Simulation summary

According to r²SCAN, a lanthanum dopant on an yttrium site (LaY) in YAuO in P4/nmm (on 1 of 8 sublattice sites) has a length of lattice vector a of 3.878 Å, a c-axis lattice parameter of 7.231 Å, an average nearest-neighbor distance at the 4-coordinate dopant site of 2.370 Å and a relative change in mean atomic volume of 2.005 %.

According to HSE, a germanium dopant on a tin site (GeSn) in MgTl₂SnS₄ in I-42m (on 1 of 4 sublattice sites) has a calculated widest gap in the density of states around EF of 1.482 eV and a calculated highest occupied to lowest unoccupied eigenvalue gap of 1.482 eV.

At the PBEsol+DMFT level, Sc₂MnMoO₆ in R3 shows a calculated energy band gap of 0.0 eV.

At the r2SCAN+D3(BJ) level, Sn₂ReWS₆Se₂ in Cm shows a heat of formation of -0.3 eV per atom.

According to r²SCAN, a niobium dopant on a tantalum site (NbTa) (site 3 of 5) in Ta₅W₂CN₆ in P3m1 (6.67% Nb doping) has a length of lattice vector a of 2.939 Å, a c-axis lattice parameter of 20.04 Å, an average nearest-neighbor distance at the 6-coordinate dopant site of 2.254 Å and a relative change in mean atomic volume of 0.056 %.

According to GGA-PBEsol, the (110) surface of Mg2ZnN2 in I4/mmm (8.8 Å film) has a surface energy σ of 0.7 J/m².

At the HISS+SOC level, RbKBi₂O₄(100) in C2 (film thickness 6.5 Å) shows a calculated energy band gap of 3.7 eV.

At the GGA-PBEsol level, BaMn₂Bi₂(101) in I4/mmm (film thickness 8.6 Å) (remark: not the ground state) shows a net spin moment of 1.5 Bohr magnetons per atom.

At the r²SCAN level, TaPt₃Ni(001) in C2/c (film thickness 8.9 Å) shows a surface energy σ of 2.1 J/m².

According to r²SCAN, Cr₄N(010) in Fdd2 (film thickness 6.9 Å) has a N(E) within ~0.2 eV of EF of 0.908 states/eV per atom.

According to r²SCAN, Ga₂GeS(110) in I-42d (film thickness 4.0 Å) has a calculated energy band gap of 1.7 eV.

At the DD-RSH-CAM level, S substituting for Se (next to 3 Be and 1 Mg) in MgBe2Se3 in Cc (2.78% S) (remark: doubtful: the cell may not be fully relaxed) shows a calculated widest gap in the density of states around EF of 4.135 eV and a calculated highest occupied to lowest unoccupied eigenvalue gap of 4.135 eV.